Simulation summary

We ran r2SCAN molecular dynamics on the S primary knock-on atom (PKA) in molybdenum disulfide (2H polytype, bonded to 3 Mo, 150-atom cell at 0 K, at r2SCAN+rVV10's lattice, kicked along [0.8 -1 0.2 -0.14], 60° from pointing at a bonded neighbour, on a line that passes 1.4 Å from the S atom 2.8 Å ahead, one trajectory after a recoil of 13.1 eV) and found that its recoil atom displacement after 442.99 fs is 4.73 Å.